Simulation summary

crystal, symmetry, theory, result
cubic BaSc2F8, Fm-3m, LDA, volume 25 Å^3/atom
rhombohedral RbCrH4, R3m, r2SCAN, magnetization M 0.0 Bohr magnetons per atom
tetragonal MnNi2Cu, P4/mmm, PBE, ferromagnetic stabilization energy at fixed geometry 103.0 meV per magnetic atom; change in E_AFM − EFM per 1% volume expansion -1.76 meV per magnetic atom; volume change on going from antiparallel to parallel spin order -0.37 %; local moment size ratio mFM/m_AFM 1.19
orthorhombic Hf4CuAl2, Cmmm, r2SCAN, magnetization M 0.0 Bohr magnetons per atom